DFT results

Compound, Case, Theory, Remark, Result
clean Ru(0001) surface, "tris(dimethylamino)silane adsorbed on a full inhibitor layer of (dimethylamino)trimethylsilane (bound by SiMe3(NMe2) → SiC5H14N* + ½ H2; 1.9 per nm²), less one molecule per cell,, lateral cell area: 1.57 nm²", transition-state theory on rev-vdW-DF2//r2SCAN+rVV10, not checked against measurements; with estimated vibrations, Arrhenius activation energy of molecular desorption (250 °C) 1.25 eV; log10 of the rate constant of molecular desorption in s⁻¹ (150 °C) 6.2; log10 of the rate constant of molecular desorption in s⁻¹ (250 °C) 9.0; log10 of the rate constant of molecular desorption in s⁻¹ (350 °C) 10.9
amorphous SiO2 with 4.1 OH per nm², "methanethiol adsorbed, 1.45 nm² cell", transition-state theory on r2SCAN+rVV10, not checked against measurements; one patch of a glass that a learned potential made; the slab has a lower form, Arrhenius activation energy of molecular desorption (250 °C) 0.56 eV; log10 of the prefactor of molecular desorption in s⁻¹ (250 °C) 15.5; log10 of the rate constant of molecular desorption in s⁻¹ (150 °C) 8.9; log10 of the rate constant of molecular desorption in s⁻¹ (250 °C) 10.2; log10 of the rate constant of molecular desorption in s⁻¹ (350 °C) 11.0; log10 of the rate constant of molecular desorption in s⁻¹ (450 °C) 11.6
bare W(110), "(diisopropylamino)silane adsorbed on a full inhibitor layer of (dimethylamino)trimethylsilane (bound by SiMe3(NMe2) → SiC5H14N* + ½ H2; 2.0 per nm²), 1.48 nm² cell", transition-state theory on optB88-vdW//r2SCAN+rVV10, "not checked against measurements; the inhibitors move aside, over an unknown barrier; with estimated vibrations", Arrhenius activation energy of molecular desorption (250 °C) 0.99 eV; log10 of the rate constant of molecular desorption in s⁻¹ (150 °C) 6.9; log10 of the rate constant of molecular desorption in s⁻¹ (250 °C) 9.2; log10 of the rate constant of molecular desorption in s⁻¹ (350 °C) 10.7
"hydroxylated monoclinic ZrO2(-111), with 4.5 bridging OH per nm²", "tetrakis(dimethylamido)hafnium adsorbed on a full inhibitor layer of ethanol (bound by EtOH + OH* → C2H5O* + H2O; 4.5 per nm²), less one molecule per cell,, 1.33 nm² cell", transition-state theory on ωB97M-V//r2SCAN+rVV10, not checked against measurements; with estimated vibrations, Arrhenius activation energy of molecular desorption (250 °C) 1.32 eV; log10 of the rate constant of molecular desorption in s⁻¹ (150 °C) 7.0; log10 of the rate constant of molecular desorption in s⁻¹ (250 °C) 10.0; log10 of the rate constant of molecular desorption in s⁻¹ (350 °C) 12.0
OH-terminated amorphous Al2O3 (7.2 OH nm⁻²), "MoCl5 adsorbed on a full inhibitor layer of phenol (bound by phenol + OH* → C6H5O* + H2O; 3.6 per nm²), less one molecule per cell,, lateral cell area: 1.11 nm²", transition-state theory on r2SCAN+rVV10, not checked against measurements; one patch of a glass that a learned potential made; the slab has a lower form; with estimated vibrations, Arrhenius activation energy of molecular desorption (400 °C) 1.30 eV; log10 of the prefactor of molecular desorption in s⁻¹ (400 °C) 17.6; log10 of the rate constant of molecular desorption in s⁻¹ (250 °C) 5.0; log10 of the rate constant of molecular desorption in s⁻¹ (400 °C) 7.8; log10 of the rate constant of molecular desorption in s⁻¹ (550 °C) 9.6
β-Si3N4(0001) with surface group densities of 6.0 nm⁻² (OH) and 6.0 nm⁻² (NH), "tetrakis(tert-butoxo)hafnium adsorbed, lateral cell area: 1.50 nm²", transition-state theory on optB88-vdW//r2SCAN+rVV10, not checked against measurements; the slab has a lower form, Arrhenius activation energy of molecular desorption (250 °C) 1.25 eV; log10 of the rate constant of molecular desorption in s⁻¹ (150 °C) 6.4; log10 of the rate constant of molecular desorption in s⁻¹ (250 °C) 9.2; log10 of the rate constant of molecular desorption in s⁻¹ (350 °C) 11.2; log10 of the rate constant of molecular desorption in s⁻¹ (450 °C) 12.5
clean Mo(110) surface, "tetrakis(dimethylamido)hafnium adsorbed on a full inhibitor layer of butanal (bound by butanal → C4H7O* + ½ H2; 5.9 per nm²), less one molecule per cell,, lateral cell area: 1.54 nm²", transition-state theory on r2SCAN+rVV10, not checked against measurements; with estimated vibrations, Arrhenius activation energy of molecular desorption (250 °C) 0.66 eV; log10 of the prefactor of molecular desorption in s⁻¹ (250 °C) 19.1; log10 of the rate constant of molecular desorption in s⁻¹ (150 °C) 11.3; log10 of the rate constant of molecular desorption in s⁻¹ (250 °C) 12.8